Computed values

Task: estimate the DFT-r2SCAN result for WC on CdSe(0001).
Answer: interfacial energy per unit area (γ_int) 1.94 J m⁻²

Q: What does DFT-r2SCAN give for the La/Si(110) contact?
A: The interfacial energy per unit area (γ_int) is -1.72 J m⁻².

Task: estimate the DFT-r2SCAN result for HfMo2 on c-BN(001).
Answer: interfacial energy per unit area (γ_int) 3.19 J m⁻²

Q: What does DFT-r2SCAN give for the Sc₃In/O-terminated diamond(111) contact?
A: The interfacial energy per unit area (γ_int) is -6.77 J m⁻².